Computed values

* C2 O6 Pt1 Rb2 [C2/m]: r2SCAN shifted to the HSE06 gap refractive index at 589 nm (at 13° from c) 1.62, refractive index at 589 nm (at 13° from a) 1.71, refractive index at 589 nm (along b) 1.80
* At2 In1 Tl1 [R$\bar{3}$m]: r2SCAN+rVV10 shifted to the HSE06 gap refractive index at 589 nm (across c) 3.38, refractive index at 589 nm (along c) 3.37
* Cs1 S4 Si1 Tb1 [P2$_1$2$_1$2$_1$]: r2SCAN+rVV10 shifted to the HSE06 gap refractive index at 589 nm (along a) 2.25, refractive index at 589 nm (along b) 2.21, refractive index at 589 nm (along c) 2.18
* Ba1 Ca2 Se3 [P$\bar{3}$m1]: r2SCAN+rVV10 shifted to the HSE06 gap refractive index at 589 nm (across c) 2.36, refractive index at 589 nm (along c) 2.38
* La1 Li3 P2 [P$\bar{3}$m1]: r2SCAN shifted to the HSE06 gap refractive index at 589 nm (across c) 3.66, refractive index at 589 nm (along c) 3.52
* BaPu2Cl8 [P-1]: r2SCAN+rVV10 shifted to the HSE06 gap refractive index at 589 nm (at 54° from a) 1.86, refractive index at 589 nm (at 38° from b) 1.89, refractive index at 589 nm (at 32° from c) 1.91
* Na3Ir2O6 [R-3]: r2SCAN shifted to the HSE06 gap refractive index at 589 nm (across c) 2.04, refractive index at 589 nm (along c) 1.38
* B2 Cr1 O6 Y1 [R$\bar{3}$]: r2SCAN+U shifted to the HSE06 gap refractive index at 589 nm (across c) 1.89, refractive index at 589 nm (along c) 1.81
* Ag3 Bi1 S6 Y2 [C2/m]: r2SCAN shifted to the HSE06 gap refractive index at 589 nm (at 29° from a) 3.13, refractive index at 589 nm (at 39° from c) 3.34, refractive index at 589 nm (along b) 3.37
* Ca1 H6 La1 Na1 [P3]: r2SCAN shifted to the HSE06 gap refractive index at 589 nm (across c) 2.07, refractive index at 589 nm (along c) 2.08
* F8 Li2 Pd1 Zn1 [Cmmm]: r2SCAN shifted to the HSE06 gap refractive index at 589 nm (along a) 1.72, refractive index at 589 nm (along b) 1.66, refractive index at 589 nm (along c) 1.74
* As2 Fe1 O7 Rb1 [P$\bar{1}$]: r2SCAN+U shifted to the HSE06 gap refractive index at 589 nm (at 36° from c) 1.78, refractive index at 589 nm (at 40° from a) 1.80, refractive index at 589 nm (at 30° from b) 1.83
* SbSiSe3 [R-3]: r2SCAN+rVV10 shifted to the HSE06 gap refractive index at 589 nm (across c) 4.78, refractive index at 589 nm (along c) 3.67
* TlBa2NbO6 [I4/m]: r2SCAN shifted to the HSE06 gap refractive index at 589 nm (across c) 2.23, refractive index at 589 nm (along c) 2.24
* Fe1 Se5 Th2 [C2/c]: r2SCAN shifted to the HSE06 gap refractive index at 589 nm (along b) 3.22, refractive index at 589 nm (at 38° from c) 3.34, refractive index at 589 nm (at 46° from a) 3.48
* C13H9ClO4 [P21]: r2SCAN+rVV10 shifted to the HSE06 gap refractive index at 589 nm (along b) 1.90, refractive index at 589 nm (at 49° from c) 1.91, refractive index at 589 nm (at 37° from a) 2.33
* Cl3 K1 Li1 Tl1 [P2$_1$/m]: r2SCAN+rVV10 shifted to the HSE06 gap refractive index at 589 nm (at 26° from a) 1.74, refractive index at 589 nm (along b) 1.75, refractive index at 589 nm (at 28° from c) 1.78
* Ge2 S5 [P$\bar{1}$]: r2SCAN+rVV10 shifted to the HSE06 gap refractive index at 589 nm (at 47° from c) 2.33, refractive index at 589 nm (at 4° from b) 2.42, refractive index at 589 nm (at 30° from a) 2.53
* C1 S1 Sc1 Y1 [P6$_3$mc]: r2SCAN shifted to the HSE06 gap refractive index at 589 nm (across c) 3.36, refractive index at 589 nm (along c) 3.68
* B5 Na1 O9 Pb1 [P2$_1$/c]: r2SCAN shifted to the HSE06 gap+SOC refractive index at 589 nm (nearly perpendicular to the ab plane) 1.70, refractive index at 589 nm (along b) 1.74, refractive index at 589 nm (at 3° from a) 1.75
* O2 S2 Tl2 U1 [C2/m]: r2SCAN shifted to the HSE06 gap+SOC refractive index at 589 nm (at 57° from c) 2.67, refractive index at 589 nm (at 27° from a) 2.94, refractive index at 589 nm (along b) 3.05
* Li4AgBr5 [P3m1]: r2SCAN+rVV10 shifted to the HSE06 gap refractive index at 589 nm (across c) 1.75, refractive index at 589 nm (along c) 1.77
* Ag1 F11 Ir2 [I4/mcm]: r2SCAN shifted to the HSE06 gap refractive index at 589 nm (across c) 0.01, refractive index at 589 nm (along c) 2.17
* ReCO$_4$N$_3$H$_6$ [P$\bar{1}$]: r2SCAN+rVV10 shifted to the HSE06 gap refractive index at 589 nm (at 50° from b) 1.75, refractive index at 589 nm (at 40° from a) 1.87, refractive index at 589 nm (at 3° from c) 1.87
* Cl3 Cu1 Rb1 [C2/c]: r2SCAN+rVV10 shifted to the HSE06 gap refractive index at 589 nm (at 45° from c) 1.81, refractive index at 589 nm (at 8° from b) 1.92, refractive index at 589 nm (at 44° from a) 2.02
* C$_{12}$H$_{18}$Br$_2$ [P2$_1$/c]: r2SCAN+rVV10 shifted to the HSE06 gap refractive index at 589 nm (along b) 1.67, refractive index at 589 nm (at 16° from a) 1.68, refractive index at 589 nm (at 40° from c) 1.80
* Lu3BiO3 [C2/m]: r2SCAN shifted to the HSE06 gap+SOC refractive index at 589 nm (along b) 2.82, refractive index at 589 nm (at 12° from a) 3.07, refractive index at 589 nm (at 40° from c) 3.40
* F [Cmce]: r2SCAN+rVV10 shifted to the HSE06 gap refractive index at 589 nm (along a) 1.24, refractive index at 589 nm (along b) 1.35, refractive index at 589 nm (along c) 1.60
* TlScGeSe3 [P21/m]: r2SCAN+rVV10 shifted to the HSE06 gap refractive index at 589 nm (at 52° from a) 3.35, refractive index at 589 nm (at 34° from c) 3.38, refractive index at 589 nm (along b) 3.95
* Cl3 K2 N3 O6 Pt1 [P2$_1$/m]: r2SCAN shifted to the HSE06 gap refractive index at 589 nm (along b) 1.94, refractive index at 589 nm (at 23° from a) 1.95, refractive index at 589 nm (at 12° from c) 2.09 [lab value: Cl3 K2 N3 O6 Pt1 (phase not stated): refractive index 1.72 (single crystal, least principal value, isomer with one NO2-Cl trans pair)]
* Ga1 In1 Se3 [C2/m]: r2SCAN+rVV10 shifted to the HSE06 gap refractive index at 589 nm (at 4° from a) 3.02, refractive index at 589 nm (along b) 3.23, refractive index at 589 nm (nearly perpendicular to the ab plane) 3.59
* C12H18S6 [R-3]: r2SCAN+rVV10 shifted to the HSE06 gap refractive index at 589 nm (across c) 2.00, refractive index at 589 nm (along c) 1.89